Compound & Theory & Result \\
\hline
CH$_3$CCH adsorbed on the Al/Co termination of CoAl(110) & rev-vdW-DF2 & nearest surface Co distance from adsorbate C 2.02 Å; nearest surface Al distance from adsorbate C 2.06 Å; intra-adsorbate C–H bond length 1.10 Å; longest C-C bond length in the adsorbate 1.52 Å \\
CH$_3$CH(CH)NC(CH$_3$)NCH(CH$_2$)CH$_3$(ads) on Co(0001) & rev-vdW-DF2 & nearest surface Co distance from adsorbate C 1.91 Å; nearest surface Co distance from adsorbate N 1.96 Å; nearest surface Co distance from adsorbate H 1.80 Å; longest C-C bond length in the adsorbate 1.54 Å; maximum C–N bond distance in the adsorbate 1.49 Å; intra-adsorbate C–H bond length 1.15 Å \\